Computed values

Q: What does optB86b-vdW on r2SCAN geometries give for a lanthanum substitutional on silicon in moly disilicide (MoSi2) (I4/mmm) (remark: not checked against measurements; may not be converged with the cell's size)?
A: The La impurity formation energy, referenced to bulk La and bulk Si is 4.37 eV.

Task: estimate the RPBE on r2SCAN geometries result for a copper substitutional on molybdenum in Al1 Mo3 (Pm-3n) (Δμ_i ≤ 0 and vacancy E_f ≥ 0 as the only bounds on the rich limits, no limits from other compounds) (remark: not checked against measurements).
Answer: solution energy of Cu under Mo-rich conditions, relative to bulk Cu 1.66 eV and solution energy of Cu under Al-rich conditions, relative to bulk Cu 1.35 eV

Q: What does HSE06 on r2SCAN geometries give for Mn_i in amorphous Si3N4 (q = +1 e, Fermi level in mid-gap, arithmetic mean over the global-minimum sites of the cells) (remark: not checked against measurements; a learned potential made the glass; the guest binds to a flaw of the glass in some cells)?
A: The solution energy with a gas-phase Mn atom as reference is -2.47 eV.

Task: estimate the r2SCAN+rVV10 on r2SCAN geometries result for Mo_i in amorphous MgSiO3 (q = +4 e, Fermi level in mid-gap, arithmetic mean over the global-minimum sites of the cells) (remark: not checked against measurements; a learned potential made the glass).
Answer: solution energy with bulk molybdenum as the reference state 4.47 eV and solution energy with a gas-phase Mo atom as reference -1.52 eV

Task: estimate the PBEsol on r2SCAN geometries result for Ti_i in amorphous Al2O3 (q = +2 e, Fermi level in mid-gap, arithmetic mean over the global-minimum sites of the cells) (remark: not checked against measurements; a learned potential made the glass).
Answer: solution energy with bulk titanium as the reference state -0.52 eV and solution energy with a gas-phase Ti atom as reference -6.34 eV

Task: estimate the optB86b-vdW on r2SCAN geometries result for W on Al's site in ScAl (Pm-3m) (rich limits set by the pure elements or spontaneous vacancies, ignoring other compounds) (remark: not checked against measurements).
Answer: solution energy of W under Sc-rich conditions, relative to bulk W -0.38 eV and solution energy of W under Al-rich conditions, relative to bulk W 0.57 eV

Task: estimate the PBEsol on r2SCAN geometries result for Na on Zr's site in ZrC (Fm-3m) (remark: not checked against measurements).
Answer: Na impurity formation energy, referenced to bulk Na and bulk Zr 7.34 eV

Task: estimate the r2SCAN meta-GGA result for an extra Sn atom in silicon-rich hydrogenated amorphous silicon nitride (SiN:H) with 13% H (charge +4, Fermi level at mid-gap, mean over cells' lowest sites) (remark: not checked against measurements; the glass is a bond-switching model; charge or spin leaves the guest in some cells).
Answer: solution energy with bulk tin as the reference state 7.18 eV and solution energy with a gas-phase Sn atom as reference 4.06 eV

Q: What does PBEsol on r2SCAN geometries give for an antimony substitutional on platinum in platinum dialuminide (PtAl2) (Fm-3m) (remark: not checked against measurements)?
A: The Sb impurity formation energy, referenced to bulk Sb and bulk Pt is 2.36 eV.

Task: estimate the optB86b-vdW on r2SCAN geometries result for Ta on V's site in V2AlC (P63/mmc) (remark: not checked against measurements).
Answer: Ta impurity formation energy, referenced to bulk Ta and bulk V 0.24 eV

Task: estimate the RPBE on r2SCAN geometries result for Rh on Si's site in CoSi2 (Fm-3m) (rich limits set by the pure elements or spontaneous vacancies, ignoring other compounds) (remark: not checked against measurements).
Answer: solution energy of Rh under Co-rich conditions, relative to bulk Rh 0.03 eV and solution energy of Rh under Si-rich conditions, relative to bulk Rh 0.65 eV

Q: What does optB86b-vdW on r2SCAN geometries give for interstitial osmium in nickel monosilicide (NiSi) (Pnma) (remark: not checked against measurements; it pushes an atom of Ni off its site)?
A: The E_sol(Os) vs. bulk Os is 1.17 eV.

Q: What does PBEsol on r2SCAN geometries give for a single In interstitial in densified amorphous SiO2 (q = +2 e, Fermi level in mid-gap, arithmetic mean over the global-minimum sites of the cells) (remark: not checked against measurements; the glass is a bond-switching model)?
A: The solution energy with bulk indium as the reference state is 3.36 eV and the solution energy with a gas-phase In atom as reference is 0.64 eV.

Q: What does r2SCAN meta-GGA give for a magnesium substitutional on iridium in iridium monosilicide (IrSi) (Pnma) (Δμ_i ≤ 0 and vacancy E_f ≥ 0 as the only bounds on the rich limits, no limits from other compounds) (remark: not checked against measurements)?
A: The solution energy of Mg under Ir-rich conditions, relative to bulk Mg is 0.70 eV and the solution energy of Mg under Si-rich conditions, relative to bulk Mg is -0.77 eV.

Task: estimate the r2SCAN meta-GGA result for Cd on Au's site in Au (Fm-3m) (remark: not checked against measurements).
Answer: E_sol(Cd) vs. bulk Cd -0.59 eV

Task: estimate the RPBE on r2SCAN geometries result for a manganese substitutional on aluminum in Al3 Ru2 (I4/mmm) (most favorable crystallographically distinct site, rich conditions limited only by the pure elements or spontaneous vacancies, no other intermetallics or compounds included) (remark: not checked against measurements).
Answer: solution energy of Mn under Ru-rich conditions, relative to bulk Mn -0.05 eV and solution energy of Mn under Al-rich conditions, relative to bulk Mn 1.07 eV

Task: estimate the r2SCAN+rVV10 result for one He atom in amorphous CaMgSi2O6 (at one cell's lowest site, centred 2.39 Å from the nearest atom of the undisturbed glass, closest contact He to Ca 2.43 Å) (remark: not checked against measurements; a learned potential made the glass).
Answer: solution energy (relative to the free gas, negative if bound) 0.08 eV and zero-point energy (ZPE) contribution to the energy of solution 0.04 eV

Task: estimate the r2SCAN meta-GGA result for a beryllium substitutional on nickel in trinickel silicide (Ni3Si) (Pm-3m) (remark: not checked against measurements).
Answer: Be impurity formation energy, referenced to bulk Be and bulk Ni -0.28 eV

Task: estimate the PBEsol on r2SCAN geometries result for a calcium substitutional on silicon in tungsten silicide (WSi2) (I4/mmm) (Δμ_i ≤ 0 and vacancy E_f ≥ 0 as the only bounds on the rich limits, no limits from other compounds) (remark: not checked against measurements; may not be converged with the cell's size).
Answer: solution energy of Ca under W-rich conditions, relative to bulk Ca 3.18 eV and solution energy of Ca under Si-rich conditions, relative to bulk Ca 3.85 eV

Task: estimate the RPBE on r2SCAN geometries result for Sb on Nb's site in NbAl3 (I4/mmm) (rich limits set by the pure elements or spontaneous vacancies, ignoring other compounds) (remark: not checked against measurements).
Answer: solution energy of Sb under Nb-rich conditions, relative to bulk Sb 4.85 eV and solution energy of Sb under Al-rich conditions, relative to bulk Sb 3.18 eV

Task: estimate the DD-PBE0 on r2SCAN geometries result for an extra Mo atom in amorphous CaMgSi2O6 (charge +3, Fermi level at mid-gap, mean over cells' lowest sites) (remark: not checked against measurements; a learned potential made the glass).
Answer: solution energy with a gas-phase Mo atom as reference -5.54 eV

Task: estimate the RPBE on r2SCAN geometries result for Os on C's site in WC (P-6m2) (rich limits set by the pure elements or spontaneous vacancies, ignoring other compounds) (remark: not checked against measurements).
Answer: solution energy of Os under W-rich conditions, relative to bulk Os 7.91 eV and solution energy of Os under C-rich conditions, relative to bulk Os 8.32 eV

Q: What does r2SCAN meta-GGA give for Y on Al's site in Al3Sc (Pm-3m) (rich limits set by the pure elements or spontaneous vacancies, ignoring other compounds) (remark: not checked against measurements)?
A: The solution energy of Y under Al-rich conditions, relative to bulk Y is 1.89 eV and the solution energy of Y under Sc-rich conditions, relative to bulk Y is 1.23 eV.

Task: estimate the PBEsol on r2SCAN geometries result for Ti_i in amorphous Si2N2O (q = +3 e, Fermi level in mid-gap, arithmetic mean over the global-minimum sites of the cells) (remark: not checked against measurements; a learned potential made the glass; the guest binds to a flaw of the glass in some cells).
Answer: solution energy with bulk titanium as the reference state 2.75 eV and solution energy with a gas-phase Ti atom as reference -3.07 eV

Task: estimate the r2SCAN meta-GGA result for a palladium substitutional on silicon in zirconium disilicide (ZrSi2) (Cmcm) (most favorable crystallographically distinct site, rich conditions limited only by the pure elements or spontaneous vacancies, no other intermetallics or compounds included) (remark: not checked against measurements).
Answer: solution energy of Pd under Zr-rich conditions, relative to bulk Pd -1.44 eV and solution energy of Pd under Si-rich conditions, relative to bulk Pd -0.65 eV

Q: What does r2SCAN meta-GGA give for an extra Nb atom in amorphous Mo2C (relaxed from the largest voids, mean over sites) (remark: not checked against measurements; a learned potential made the glass)?
A: The solution energy with bulk niobium as the reference state is 0.50 eV.

Q: What does PBEsol on r2SCAN geometries give for a vanadium substitutional on gold in gold dialuminide (AuAl2) (Fm-3m) (Δμ_i ≤ 0 and vacancy E_f ≥ 0 as the only bounds on the rich limits, no limits from other compounds) (remark: not checked against measurements)?
A: The solution energy of V under Au-rich conditions, relative to bulk V is 3.63 eV and the solution energy of V under Al-rich conditions, relative to bulk V is 2.27 eV.

Q: What does PBEsol on r2SCAN geometries give for a chromium substitutional on silicon in nickel disilicide (NiSi2) (Fm-3m) (remark: not checked against measurements)?
A: The Cr impurity formation energy, referenced to bulk Cr and bulk Si is 0.68 eV.

Q: What does r2SCAN on r2SCAN+rVV10 geometries give for one He atom in Ta3N5 in the amorphous state (at the minimum-energy site of one simulation cell, centre 2.82 Å from the closest atom of the guest-free glass, closest contact He···N = 2.84 Å) (remark: not checked against measurements; a learned potential made the glass)?
A: The solution energy (relative to the free gas, negative if bound) is 0.06 eV.

Task: estimate the RPBE on r2SCAN geometries result for Ti_i in amorphous W2C (relaxed from the largest voids, site-averaged) (remark: not checked against measurements; a learned potential made the glass; the glass settled further at some sites; an estimate, as the glass settled further at some sites).
Answer: solution energy with bulk titanium as the reference state -0.65 eV

Q: What does r2SCAN meta-GGA give for interstitial Li in TaN (P-6m2) (remark: not checked against measurements; a structure wasn't relaxed in its final electronic state)?
A: The E_sol(Li) vs. bulk Li is 3.18 eV.

Task: estimate the optB86b-vdW on r2SCAN geometries result for a bismuth substitutional on nitrogen in zirconium(III) nitride (ZrN) (Fm-3m) (Δμ_i ≤ 0 and vacancy E_f ≥ 0 as the only bounds on the rich limits, no limits from other compounds) (remark: not checked against measurements).
Answer: solution energy of Bi under Zr-rich conditions, relative to bulk Bi 7.78 eV and solution energy of Bi under N-rich conditions, relative to bulk Bi 10.60 eV